Simulation summary

monoclinic SnTaO3 [C2], V(O), on the 4c site with fractional coordinates (0.05, 0.33, 0.33)
functional: r2SCAN with HSE06 band edges
(+/2+) defect level above the top of the valence band: 0.06 eV
(+/2+) defect level below the bottom of the conduction band: 0.00 eV
(0/+) defect level above the top of the valence band: 0.06 eV
(0/+) defect level below the bottom of the conduction band: 0.00 eV

tetragonal Bi2OS2 [P4/nmm], V(O)
functional: r2SCAN+rVV10 with HSE06 band edges
remark: further charges may be stable
(+/2+) defect level above the top of the valence band: 1.28 eV
(+/2+) defect level below the bottom of the conduction band: 0.00 eV
(0/+) defect level above the top of the valence band: 1.28 eV
(0/+) defect level below the bottom of the conduction band: 0.00 eV

monoclinic BiSbTe3 [P2/m], Te(i)
functional: r2SCAN+rVV10 with HSE06 band edges
(0/4+) defect level above the top of the valence band: 0.09 eV
(0/4+) defect level below the bottom of the conduction band: 0.55 eV

Ba2DySbO6 [Fm-3m], O vacancy
functional: hybrid DFT (HSE06)
remark: further charges may be stable; 4f levels left out
(+/2+) defect level above the top of the valence band: 2.62 eV
(+/2+) defect level below the bottom of the conduction band: 3.02 eV
(0/+) defect level above the top of the valence band: 2.63 eV
(0/+) defect level below the bottom of the conduction band: 3.01 eV

C4H7ClN2Na2O4S [Imma], N vacancy
functional: hybrid DFT (HSE06)
(0/+) defect level above the top of the valence band: 1.31 eV
(0/+) defect level below the bottom of the conduction band: 2.54 eV
(-/0) defect level above the top of the valence band: 2.83 eV
(-/0) defect level below the bottom of the conduction band: 1.02 eV

rhombohedral RbLuO2 [R-3m], H(i)
functional: DD-RSH-CAM
(-/+) defect level above the top of the valence band: 4.80 eV
(-/+) defect level below the bottom of the conduction band: 1.91 eV

tetragonal La4Si2O7Se3 [I4_1/amd], V(Se), 4a site at (0, 0.75, 0.12)
functional: hybrid DFT (HSE06)
remark: further charges may be stable
(+/2+) defect level above the top of the valence band: 2.16 eV
(+/2+) defect level below the bottom of the conduction band: 1.17 eV
(0/+) defect level above the top of the valence band: 2.89 eV
(0/+) defect level below the bottom of the conduction band: 0.44 eV

trigonal Mg2In2Se5 [P-3m1], V(Mg)
functional: hybrid DFT (HSE06)
remark: further charges may be stable
(2-/0) defect level above the top of the valence band: 1.04 eV
(2-/0) defect level below the bottom of the conduction band: 0.41 eV